Simulation summary

[LAK on r²SCAN geometries] amorphous InGaZnO4 of low density (4.75 g/cm³), O atom (bonded to 1 In and 2 Zn; to 2 In and 2 Zn without the defect; 3.48 Å from the defect) at an O vacancy (charge 0; the missing O was bonded to 2 In and 1 Zn; nearest metals In at 1.8 Å, Zn at 2.2 Å, In at 2.5 Å, Ga at 3.3 Å and In at 3.6 Å) (remark: such values missed their lab check; a learned potential made the glass; includes a lasting rearrangement of the glass): NQCC C_Q for ¹⁷O = 4.72 MHz